Ag2AlGaSTe3 (space group P1) by WC (remark: doubtful: it includes the strain energy of another functional's geometry) => mixing enthalpy with respect to C2 Ag2Ga2STe3 and C2 Ag2Al2STe3 0.382 meV/atom